First-principles data

compound	case	method	remark	⟨ECoN⟩ of Ce	mean Ce–ligand bond length [angstrom]	average atoms-in-molecules (AIM) charge on cerium [e]	change in bond vectors far from the dopant atoms (mean) [angstrom]
substrate-free HfO2 film with a thickness of 6 cation layers, cut parallel to the (100) plane of the polar Pca21 crystal	polarization along c, 1×2 supercell, unpassivated, 1 Ce on Hf sites per 51 Å², in the surface cation layer	r2SCAN+rVV10	not checked against measurements; includes a lasting rearrangement of the host	4.5	2.173	2.34	0.01